DFT results

When the joint attack of HF and H3O⁺ in water that cleaves the Ge–O bond of Ge(OH)F2-OSiH3 (a molecular model of SiGe oxide) (associative mechanism, 3 additional explicit waters, preformed etchant complex at 1 mol/L) is calculated with r²SCAN-D4/SMD//B3LYP-D4 (remark: this method missed its lab check; in ωB97M-V/SMD it lies below a neighboring minimum, so is no barrier from that side), the Gibbs energy of the first transition state relative to the separated reactants (Ge-F forms and H transfer, 25 °C) is 23.1 kJ/mol and the Gibbs energy of the third transition state relative to the separated reactants (2 H transfers, 25 °C) is -20.5 kJ/mol.